Simulation summary

r²SCAN gives a calcium-on-tellurium substitution in α-TeO2 [P41212, no. 92] a Bader charge of the Ca atom (defect charge 0) of 1.67 e and a Bader charge of the Ca atom (defect charge -2) of 1.64 e.